Computed values

When H on Se's site in As2Se3 (C2/m) (on the 4i site with 3 As neighbours at a mean 2.64 Å) is calculated with DD-RSH-CAM (remark: this method missed its lab check), the (−1/+1) transition level above the valence band is 0.57 eV and the (−1/+1) transition level below the conduction band is 0.37 eV.
When a Ru interstitial defect (Ru(i)) in ordered In0.125Al0.875N (No. 8) (ordered alloy) is calculated with DD-RSH-CAM (remark: a lower state may be missing; less sure for a partly filled d or f shell; this method missed its lab check), the (+2/+3) triple donor level above the valence band is 0.90 eV, the (+2/+3) triple donor level below the conduction band is 4.32 eV, the (+1/+2) double donor level above the valence band is 3.67 eV and the (+1/+2) double donor level below the conduction band is 1.55 eV.
When an adatom of O on free-standing monolayer MoSi2N4 is calculated with dielectric-dependent range-separated hybrid r2SCAN (remark: an unsure charge correction; such values missed their lab check), the (−2/−1) double acceptor level above the valence band is 1.94 eV, the (−2/−1) double acceptor level below the conduction band is 0.91 eV and the ε(-1/-2) − E_vac is -4.08 eV.
When Sc incorporated on the Si sublattice (Sc(Si)) in β-Si3N4 (No. 176) is calculated with G₀W₀@r2SCAN + r2SCAN relaxation energies (remark: less sure for a partly filled d or f shell; a charge may not be stable; the carriers may be the host's own; the host's gap may be too narrow; not converged with the cell's size; not checked against measurements), the (−2/−1) double acceptor level above the valence band is 6.39 eV.
When Cr_W + H adatom pair in a suspended 2H-WS2 monolayer is calculated with r2SCAN+rVV10 (remark: such values missed their lab check), the (0/+1) donor level above the valence band is 0.19 eV, the donor ionization energy (0/+1) is 1.78 eV, the ε(+1/0) − E_vac is -5.76 eV, the acceptor ionization energy (−1/0) is 1.71 eV, the (−1/0) acceptor level below the conduction band is 0.26 eV and the ε(0/-1) − E_vac is -4.24 eV.
We ran r2SCAN with HSE06 band edges on W incorporated on the Al sublattice (W(Al)) in α-AlF3 (No. 167) (remark: spin-orbit coupling matters here, and is left out; less sure for a partly filled d or f shell; a charge may not be stable; the host's gap may be too narrow) and found that its acceptor ionization energy (−1/0) is 9.75 eV and its (−1/0) acceptor level below the conduction band is 0.77 eV.
We ran DD-PBE0 on r2SCAN geometries on Ru_i in a-Si:H ([H] = 10 at.%) (most stable site in each amorphous cell, cell-averaged) (remark: not checked against measurements; a learned potential made the glass; an electronic state is unsure; charge or spin leaves the guest in some cells) and found that its (+1/+2) double donor level above the valence band is 0.00 eV and its (0/+1) donor level above the valence band is 0.17 eV.
When a N interstitial defect (N(i)) in quartz (SiO2) (No. 154) (energetically preferred configuration in each charge state) is calculated with HSE06 (remark: not checked against measurements), the acceptor ionization energy (−1/0) is 4.97 eV, the pressure coefficient of ε(0/-1) − E_V is -126 meV/GPa and the shift per unit pressure of the (0/-1) trap depth measured from the conduction band edge, E_C − E_T is 231 meV/GPa.